Calculated properties

Compound & Method & Remark & Dissociation energy D_0 [eV] \\
\hline
gas-phase dissociation Sn(iPr)⁺ → Sn⁺ + iPr & ωB97M-V//ωB97X-D3(BJ) & not checked against measurements & 2.34 \\
gas-phase dissociation BF3(SMe2)⁻ (in loosely held pieces) → BF2(SMe2)⁻ (as loosely held pieces) + F & ωB97M-V//ωB97X-D3(BJ) & not checked against measurements & 6.53 \\
removal of one neutral chlorine atom from TiClBr$_{2}$⁺ in vacuum to leave TiBr$_{2}$⁺ & ωB97M-V//ωB97X-D3(BJ) & not checked against measurements; unsure, as CCSD(T) disagrees & 3.40 \\
gas-phase dissociation ZrMeCl2⁻ → ZrCl2⁻ + CH3 & ωB97M-V//ωB97X-D3(BJ) & not checked against measurements; a ground state's spin is unsure & 2.71 \\
gas-phase dissociation BF3(NHMe2)⁺ (in loosely held pieces) → BF3⁺ + HNMe2 & ωB97M-V//ωB97X-D3(BJ) & not checked against measurements; unsure, as CCSD(T) disagrees & 7.24 \\
the gas-phase dissociation MoCl(NMe2)⁺ → Mo(NMe2)⁺ + Cl & ωB97M-V//ωB97X-D3(BJ) & not checked against measurements & 3.82 \\
loss of Br⁻ from gaseous RuBr(CO)$_{4}$⁻ to give Ru(CO)$_{4}$ & ωB97M-V//ωB97X-D3(BJ) & not checked against measurements & 1.86 \\
dissociation of NbF$_{2}$Cl⁻ into NbF$_{2}$⁻ and Cl in the gas phase & ωB97M-V//ωB97X-D3(BJ) & not checked against measurements; a ground state's spin is unsure & 4.61 \\
gas-phase dissociation ZrF4(C2H4)⁺ (in loosely held pieces) → ZrF4⁺ + C2H4 & ωB97M-V//ωB97X-D3(BJ) & not checked against measurements & 4.01 \\
removal of one neutral chlorine atom from VO$_{2}$Cl⁺ in vacuum to leave VO$_{2}$⁺ & ωB97M-V//ωB97X-D3(BJ) & not checked against measurements; the double hybrid and the other functionals disagree & 1.68 \\
gas-phase dissociation SiMe3(NH2)⁺ → SiMe3⁺ + NH2 & ωB97M-V//ωB97X-D3(BJ) & not checked against measurements & 2.00 \\
removal of one neutral hydrogen atom from RuH(CO)$_{2}$⁺ in vacuum to leave Ru(CO)$_{2}$⁺ & ωB97M-V//ωB97X-D3(BJ) & not checked against measurements & 2.68 \\
dissociation of CCl$_{3}$I⁻ into CCl$_{2}$I⁻ and Cl in the gas phase & ωB97M-V//ωB97X-D3(BJ) & not checked against measurements & 2.48 \\
removal of one neutral fluorine atom from TaF$_{3}$⁺ in vacuum to leave TaF$_{2}$⁺ & ωB97M-V//ωB97X-D3(BJ) & not checked against measurements & 6.41 \\
loss of Cl⁻ from gaseous HfCl$_{2}$Br⁻ to give HfClBr & ωB97M-V//ωB97X-D3(BJ) & not checked against measurements; spin-contaminated & 2.81 \\
gas-phase NSi$_{2}$H$_{6}$ elimination from SiH$_{2}$(NSi$_{2}$H$_{6}$)⁻ yielding SiH$_{2}$⁻ & ωB97M-V//ωB97X-D3(BJ) & not checked against measurements & 4.42 \\